HSE06 on r2SCAN geometries gives an O atom (bonded to 2 Ga; to 1 In and 2 Ga without the defect; 3.52 Å from the defect) at an O vacancy (charge 0; the missing O was bonded to 2 In and 1 Ga; nearest metals Ga at 1.9 Å, In at 1.9 Å, In at 2.4 Å, Zn at 3.3 Å and Zn at 3.4 Å) in amorphous InGaZnO4 of low density (4.75 g/cm³) (remark: such values missed their lab check; a learned potential made the glass; the structure isn't a minimum in HSE06) a ¹⁷O quadrupolar coupling constant C_Q of -4.76 MHz. r2SCAN gives an O atom (bonded to 2 In and 2 Ga; to 1 In and 2 Ga without the defect; 2.58 Å from the defect) at interstitial H (charge -1; as H on metal; nearest metals Ga at 1.6 Å, Ga at 2.4 Å, Ga at 2.7 Å, Ga at 2.8 Å and Zn at 3.4 Å) in amorphous InGaZnO_x (In/Ga/Zn molar ratio 1/2/1) (remark: not checked against measurements; a learned potential made the glass; usually not the lowest form at this charge; without the cell's charged background, about 0.2 eV higher per unit of positive charge; with the core hole its sign may differ) an initial-state O 1s core-level shift (CLS) from the mean O binding energy in the defect-free film of 0.02 eV and an initial-state oxygen 1s core-electron binding energy minus that of the same atom without the defect of -0.41 eV. B3LYP-D4/C-PCM gives the second intermediate in the aqueous cleavage of the Si-H bond of SiHF2-H by HF2⁻ (3 further explicit waters, etchant at 1 mol/L, associative path; at this point: adduct) a silicon–hydrogen separation along the bond to the leaving group of 1.514 Å. r2SCAN molecular dynamics gives the recoil ejection of Cl from the surface of α-cristobalite SiO2(101) with 4.9 single silanols per nm², then modified (added HCl: 0.6 per nm²) (T = 0 K, cell area A = 1.63 nm², E_recoil = 6.793 eV, outward and ⊥ surface, Cl bound to 1 surface Si, height −1.59 Å relative to the topmost atom, single trajectory) a restoring force on Cl at 101.79 fs of 0.30 eV/Å. rev-vdW-DF2 gives an ordered monolayer of the phosphonic acid C2H7O3P (R-PO(OH)2 → RPO3H* + ½ H2, R = ethyl) on unmodified copper (100) (packing density 4.51 molecules/nm², 2 per supercell) (remark: this kind of calculation missed its lab check) a coating thickness t (highest atom of the surface before coating to highest atom of the monolayer, H ignored) of 5.0 Å. transition-state theory on ωB97M-V//r2SCAN+rVV10 predicts that the reaction MoOCl3* + H2 → MoHCl3(OH)* on (0001)-oriented AlN (uppermost Al sites ¾ NH2, ¼ NH3) with N-bound MoOCl3 left by HCl elimination between MoOCl4 and a surface N-H group (1.00 nm² slab cell, gas phase at 10 Pa) (remark: not checked against measurements; the polar slab has an unscreened field; the precursor's own reaction is doubtful; the product can fall back, so it assumes a further step that takes 1 s; the reference surface relaxed to a lower form; with estimated vibrations) has a log10 of net reaction events per site per second at 150 °C, disregarding competing reactions of -23.0, a log10 of net reaction events per site per second at 250 °C, disregarding competing reactions of -18.1, a log10 of net reaction events per site per second at 350 °C, disregarding competing reactions of -15.3 and a log10 of net reaction events per site per second at 450 °C, disregarding competing reactions of -14.6. rev-vdW-DF2 gives the surface reaction CH2CNHC_ads → CH2CNC_ads + H_ads on CoSi(100), Co/Si termination (remark: not checked against measurements) a reaction energy at infinite separation of the adsorbed species of -0.20 eV. LDA predicts that Yb-doped zinc-blende GaN (25% of cations replaced) (relaxed lattice parameters and positions (zero stress), one Ga36Yb12N48 SQS, no configurational averaging) (remark: not checked against measurements) has an energy referenced to the wurtzite polymorph of 63.6 meV per formula unit. scalar-relativistic r2SCAN predicts that an isolated system of one neutral niobium atom and one neutral xenon atom (lowest state found, classical two-body scattering using the repulsive portion of V(R), COM collision energy) (remark: not checked against measurements) has a momentum transfer cross-section σmt at a collision energy of 100 eV of 5.89 Å², a momentum transfer cross-section σmt at a collision energy of 300 eV of 3.62 Å², a momentum transfer cross-section σmt at a collision energy of 1000 eV of 1.94 Å² and a momentum transfer cross-section σmt at a collision energy of 3000 eV of 1.04 Å². RPBE//rev-vdW-DF2 gives the overall reaction W(CO)6(g) + 2 SiH3N(CH3)2(g) = WSi2(s) + 2 HN(CH3)2(g) + 6 CO(g) + 2 H2(g) (remark: this method missed its lab check, putting depositions too far uphill) a reaction energy without zero-point or thermal corrections of 3.61 eV, a thermodynamic driving force as ΔG of reaction at 200 °C, each gas at 1 bar of -1.07 eV, a thermodynamic driving force as ΔG of reaction at 300 °C, each gas at 1 bar of -1.98 eV and a thermodynamic driving force as ΔG of reaction at 400 °C, each gas at 1 bar of -2.88 eV. HSE06 (partly with r2SCAN force constants) + T-matrix and Boltzmann transport predicts that interstitial As in diamond cubic Si (Fd-3m) (charge +1, no free-carrier scattering, 1e20 defects/cm³) (remark: the same calculation in r2SCAN missed its lab check on dopants that give free carriers; from a small supercell, whose images affect the defect strongly) has a phonon heat conductivity at a temperature of 200 K of 89.1 W/(m K), a phonon heat conductivity at a temperature of 400 K of 51.1 W/(m K) and a phonon heat conductivity at a temperature of 600 K of 37.3 W/(m K). r2SCAN+rVV10 predicts that an NbOI2-type monolayer of NbOCl2 (at -2% strain along the halogen-bridged axis with the other axis held, uniform polarization reversal at fixed lattice, at the transition state) (remark: not checked against measurements) has a minimum bond length d(Nb–O) for Nb in 6-fold coordination of 1.82 Å, a longest Nb–O bond distance at the 6-coordinate Nb site of 2.05 Å, a minimum bond length d(Nb–Cl) for Nb in 6-fold coordination of 2.44 Å and a longest Nb–Cl bond distance at the 6-coordinate Nb site of 2.51 Å. LDA gives perovskite SrTiO3 with 5 Ca for Sr in 8 formula units (one quasi-random cell, stress-free, space group Pm, pseudocubic axes a ≤ b ≤ c) (remark: not checked against measurements) a lattice constant a of 3.797 Å, a unit cell parameter b of 3.805 Å, a c-axis lattice constant of 3.810 Å and a volume per formula unit of 55.03 Å³. LDA gives wurtzite Al0.75Sc0.25N containing 8.33 at.% lanthanum relative to total cations (relaxed lattice parameters and positions (zero stress), one Al32Sc12La4N48 SQS, no configurational averaging) a κ⊥ (static, perpendicular to c, fixed strain) of 11.30 and a static dielectric constant along c at fixed strain of 15.56. r2SCAN predicts that an O atom (bonded to 1 In and 2 Ga; 3.19 Å from the defect) at an O vacancy holding one H (charge -1; as H on metal; the missing O was bonded to 2 In and 1 Zn; nearest metals In at 1.7 Å, In at 2.1 Å, Zn at 2.1 Å, In at 3.4 Å and In at 3.5 Å) in amorphous InGaZnO_x (In/Ga/Zn molar ratio 4/2/3) (remark: not checked against measurements; a learned potential made the glass; metals trap two of the electrons, and in HSE06 such forms are almost never as stable as charge +1; without the cell's charged background, about 0.2 eV higher per unit of positive charge; with the core hole its sign may differ) has an initial-state O 1s core-level shift (CLS) from the mean O binding energy in the defect-free film of -0.33 eV and an initial-state oxygen 1s core-electron binding energy minus that of the same atom without the defect of -0.15 eV. PBE0-D3(BJ)/SMD//B3LYP-D4 with no outer waters predicts that the aqueous half-reaction [CrO2Cl2(OH)]⁻ + H2O + 3 H⁺ + 3 e⁻ ⇌ [CrCl2(OH)2(H2O)2]⁻ (remark: the same calculation in ωB97M-V/SMD missed its lab check; the method's mean absolute error on like measurements is 0.38 V) has a standard half-cell reduction potential versus SHE of 1.43 V. rev-vdW-DF2 predicts that the band of the rock of CH2 bonded to C and S (mixed with the rock of CH3 bonded to C; one mode per cell) at the reacting site after the step EtSH → SEt* + H* (EtSH dissociates at a bond to H) on bare Ru(0001) (1.0 nm² cell) (remark: such values missed their lab check in r2SCAN+rVV10; the product may have lower forms) has a ν̃_harm of 739 cm-1. r2SCAN+rVV10//rev-vdW-DF2 gives Co(PF3)2 adsorbed on the Al/Co-terminated CoAl(110) surface (remark: the same calculation in rev-vdW-DF2 missed its lab check; the slab's lower magnetic state isn't used) a ΔE_form (ref. Co(s), HF(g), PH3(g), H2(g)) of -4.85 eV. r2SCAN+rVV10//rev-vdW-DF2 predicts that NH2 adsorbed on Mo(321) already carrying 7.2 F adatoms per square nanometre (slab area 1.11 × 10⁻¹⁴ cm² per cell) (remark: the same calculation in rev-vdW-DF2 missed its lab check on clean surfaces) has an energy of formation from NH3(g) and H2(g) of -1.32 eV and a change in adsorption energy relative to the clean surface (positive = weaker binding) of 0.54 eV. r2SCAN+rVV10//rev-vdW-DF2 predicts that SiHF3(ads) → SiHF2(ads) + F(ads) on hexagonal MoSi2(10-11) (Si termination) (remark: the same calculation in rev-vdW-DF2 missed its lab check) has a forward activation barrier from the adsorbed reactant of 0.96 eV and a TS energy vs. gas-phase reactant of 0.69 eV. RPBE on r2SCAN+rVV10 geometries predicts that a lone Cu atom on a free-standing graphene membrane with a 21.8° tilt grain boundary consisting of pentagons and heptagons (remark: not checked against measurements) has an energy barrier for passing through the monolayer from the landing site of 5.16 eV. r2SCAN+rVV10 predicts that the reaction N-H* + Ru(EtCp)(dmpd) → N-Ru(EtCp)* + Hdmpd (Ru(EtCp)(dmpd) = (2,4-dimethylpentadienyl)(ethylcyclopentadienyl)ruthenium) at a full inhibitor layer of acetylacetone (enol) (bound by Hacac + NH2* → C5H7O2* + NH3; 3.4 per nm²), less one molecule per cell, on amorphous Si3N4 with surface densities of 4.3 NH2 and 4.3 NH per nm² (1.16 nm² of surface per supercell) (remark: not checked against measurements; its edge-sharing tetrahedra may be unusually reactive; one patch of a glass that a learned potential made; the slab has a lower form) has an energy change of reaction from isolated reactants to adsorbed products of 1.86 eV. r2SCAN predicts that layered hexagonal (held flat) Al0.67Sc0.33N with Be on 6.25% of the cation sites and compensating vacancies on 2.08% of the N sites (stress-free, one quasi-random Al29Sc16Be3N47 cell) (remark: the same calculation in HSE06 missed its lab check) has a calculated E_gap (counting any defect levels) of 1.16 eV. LAK on r2SCAN geometries gives InAs (F-43m) with Si on 3.12% of the In sites (5.6×10²⁰ cm⁻³) (periodic array of neutral dopants, at the undoped r2SCAN+rVV10 lattice, no spin-orbit coupling) (remark: not checked against measurements) an Ω_cell × rms electron–dopant matrix element Mkk′ for k and k′ 0.90 Å⁻¹ apart at 1.27 eV from the band edge of 220 eV Å³. ωB97M-V//PBE0-D3(BJ) gives the gas-phase reaction AlF3 + H2S → AlF2(SH) + HF (remark: not checked against measurements; the saddle lies below the separated products; the barrier from the reactants' complex may be much higher) a one-step enthalpic barrier at 298 K, measured from the isolated reactants of 0.4 kJ mol⁻¹, an activation Gibbs energy ΔG‡ at 298 K and 1 bar for a single step, with separated reactants as the zero of energy of 42 kJ mol⁻¹, an activation Gibbs energy ΔG‡ at 500 K and 1 bar for a single step, with separated reactants as the zero of energy of 70 kJ mol⁻¹ and an activation Gibbs energy ΔG‡ at 700 K and 1 bar for a single step, with separated reactants as the zero of energy of 98 kJ mol⁻¹. r2SCAN + a Boltzmann size-effect model gives breithauptite (NiSb) (P63/mmc) ((0001) top surface, current in that plane and perpendicular to [11-20], single crystal with fully diffuse surfaces) (remark: not checked against measurements; its bulk resistivity comes from a calculation that missed its lab check) a ρ(295 K) of a square wire, w = h = 5 nm of 30.6 μΩ cm, a ρ(295 K) of a square wire, w = h = 10 nm of 19.1 μΩ cm and a ρ(295 K) of a square wire, w = h = 20 nm of 13.2 μΩ cm. r2SCAN gives a Si dangling bond (back-bonded to two Ge and one Si) near the HfO2/SiO2/Si0.75Ge0.25(001) interface with Si0.75Ge0.25 strained to Si (0.6 Å into the Si0.75Ge0.25 from interface 4, the lower (001) face of Si0.75Ge0.25 against SiO2, total charge 0, reaction: Si• + HF → Si-F + H) (remark: one path at one site in one model; the released atom ends up bonded, not free; not checked against measurements) an initial-state energy, EIS, with the lone neutral dangling bond and HF in the gas phase as the energy zero of -0.20 eV, a FS energy referenced to the separated reactants, neutral dangling bond and gas-phase HF of -0.32 eV and a reaction energy for infinitely separated reactants and products of 0.48 eV. r2SCAN predicts that an O atom (bonded to 1 In, 1 Ga and 1 Zn; 3.21 Å from the defect) at interstitial H (charge -1; as H on metal; nearest metals In at 1.8 Å, Zn at 2.2 Å, Zn at 2.9 Å, Zn at 2.9 Å and Ga at 3.1 Å) in amorphous In-Ga-Zn oxide (In:Ga:Zn = 1:3:2) (remark: such values missed their lab check; a learned potential made the glass; usually not the lowest form at this charge; includes a lasting rearrangement of the glass) has a ¹⁷O quadrupolar coupling constant C_Q of 5.34 MHz and an electric-field-gradient (EFG) asymmetry η of 0.14. harmonic transition-state theory on RPBE//rev-vdW-DF2 predicts that the dissociation of SiClN(C(CH3)(NCH3))(CH3)* into Me-amd* and SiCl* on the Si-terminated (011) surface of MnP-type RhSi (axes b < a < c) (Me-amd: N,N'-dimethylacetamidinate) has a log₁₀ of the forward rate constant kf (s⁻¹) at 200 °C of 5.7, a log₁₀ of the forward rate constant kf (s⁻¹) at 300 °C of 7.0 and a log₁₀ of the forward rate constant kf (s⁻¹) at 400 °C of 7.9. ωB97X-D3(BJ) gives gaseous AuMe3⁺ (doublet, cation of: trimethylgold) a charge on the Au atom from Hirshfeld population analysis (HPA) of 0.58 e, a least positive methyl ligand charge (Hirshfeld) of 0.14 e, a highest signed partial charge on one Me ligand (Hirshfeld partitioning) of 0.15 e, a Hirshfeld spin population on the Au atom of 0.13, a minimum Hirshfeld spin population on a single methyl ligand of -0.04 and a highest spin population of a single coordinated methyl group from Hirshfeld analysis of 0.45. HSE06 predicts that P substituting for O in monoclinic HfO2 (4e lattice site, 3 Hf and 1 O in the nearest-neighbour shell, mean separation 2.19 Å, formation energies referenced to the elements in their standard phases) (remark: not checked against measurements) has a formation energy with the Fermi level at midgap of 7.62 eV, a thermodynamically stable charge state at EF = E_VBM + Eg/2 of 3 e, an energy of formation for net charge +3 with the electron chemical potential at the VBM of -0.91 eV, an energy of formation for net charge +1 with the electron chemical potential at the VBM of 4.81 eV and an energy of formation for net charge -1 with the electron chemical potential at the VBM of 11.75 eV. r2SCAN predicts that t-phase HfO2 (space group P42/nmc) with 6.25 cation% Sn (εxx = εyy = 0% referred to the polar phase's (111) plane, this phase's own lowest-energy orientation, one SQS realization, Hf30Sn2O64) (remark: not checked against measurements; the tetragonal cell is distorted, and is tetragonal only on average) has a mean electronic dielectric constant of 4.68.